According to optB88-vdW, GaSiP (space group R3m) has a bulk modulus B_0 of 78 GPa.